DFT results

α-gallium mononitride, rhodium on the gallium site, charge +1, spin 1/2, about C1 symmetry, nucleus: Ga with 4 N at 1.93 to 1.99 Å, 3.24 Å from the atom with the most spin by DD-PBE0 on HSE06 geometries (remark: the isotropic part lacks core polarization) → Fermi contact term for ⁶⁹Ga 30.2 MHz, ⁶⁹Ga anisotropic hyperfine parameter b (A∥ = a + 2b) 2.05 MHz
corundum (aluminum(III) oxide), interstitial tantalum, q = -1, S = 1, approximate C1 symmetry by hybrid DFT (HSE06) (remark: this charge is never the stable one; the ground state is unsure) → N↑ − N↓ summed over all Al atoms 0.27 electrons, N↑ − N↓ summed over all O atoms 0.50 electrons, N↑ − N↓ summed over all Ta atoms 1.23 electrons
wurtzite aluminium nitride, silicon on the aluminum site next to sulfur on the nitrogen site, charge 0, atom: Al with 3 N at 1.85 to 1.86 Å and 1 S at 2.24 Å, 2.2 Å from the defect by HSE06 ΔSCF on r2SCAN geometries (remark: such values missed their lab check, which had only other elements) → ΔBE(Al 2p) vs. defect-free bulk 0.21 eV
clean (0001) surface of ruthenium, one impact of a neutral 25 eV H atom, impacting along the normal, in-plane distances 0.77 Å from the uppermost Ru and 1.30 Å from an Ru 2.0 Å below the top, at 0 K, when the force on the projectile peaks by DFT (r2SCAN) (remark: not checked against measurements; one trajectory, not a mean; leaves out the loss to the electrons, which may be larger) → potential energy relative to the slab at rest and the projectile at infinity 18.39 eV
rearranged form of bare β-Ga2O3(010), then modified (O replaced by 2 Cl: 0.7 per nm²), recoil ejection of Cl from the surface, outermost Cl atom with 2 Cl-Ga bonds to the surface, 5.854 eV recoil along the outward surface normal, 1.37 nm² cell, 0 K, single trajectory by r2SCAN molecular dynamics → vertical rise Δz of Cl at 9.45 fs 0.52 Å, vertical rise Δz of Cl at 20.18 fs 1.05 Å, vertical rise Δz of Cl at 32.43 fs 1.58 Å, vertical rise Δz of Cl at 44.01 fs 2.02 Å, vertical rise Δz of Cl at 59.67 fs 2.54 Å, vertical rise Δz of Cl at 77.21 fs 3.04 Å
4H-SiC (0001) bearing a single OH on each uppermost Si atom, ordered monolayer of the silanetriol C6H3F5O3Si (O-H* + R-Si(OH)3 → O-Si(OH)2R* + H2O, R = pentafluorophenyl), 1-molecule cell, 3.05 molecules/nm² by optB88-vdW on rev-vdW-DF2 geometries (remark: this kind of calculation missed its lab check; on the hexagonally stacked one of this polytype's two terraces; such changes were mostly too negative; the silanes aren't cross-linked; the uncoated slab has two close forms, which differ in work function) → coating-induced work function change Δφ from the vacuum level shift under flat-band conditions 0.83 eV
amorphous In-Zn oxide (In:Zn = 5:1), H atom (neighbours Zn at 1.65 Å (which has 3 O), In at 1.90 Å (5 O); nearest O at 2.66 and 2.86 Å) at an O vacancy holding two H (charge 0; as two H on metals; the missing O was bonded to 2 In and 1 Zn; nearest metals Zn at 2.0 Å, In at 2.2 Å, In at 2.5 Å, Zn at 2.7 Å and In at 3.5 Å) by HSE06 on r2SCAN geometries (remark: such values missed their lab check, which had only other elements; a learned potential made the glass; includes a lasting rearrangement of the glass) → ²H quadrupole coupling constant C_Q 0.059 MHz, η (EFG) 0.51
h-boron nitride, carbon on the nitrogen site next to carbon on the nitrogen site, at the measured lattice, charge +1, spin 1/2, about C2v symmetry, nucleus: B with 1 N at 1.42 Å and 2 C at 1.51 Å, 1.51 Å from the atom with the most spin by hybrid DFT (HSE06) (remark: in a test radical the isotropic part was over 25% off the all-electron value) → smallest-magnitude ¹¹B A-tensor principal component -11.7 MHz, middle ¹¹B hyperfine tensor eigenvalue (ordered by magnitude) -20.1 MHz, principal ¹¹B hyperfine coupling constant with the largest absolute value -20.2 MHz, core polarisation term of the ¹¹B isotropic HFCC -2.87 MHz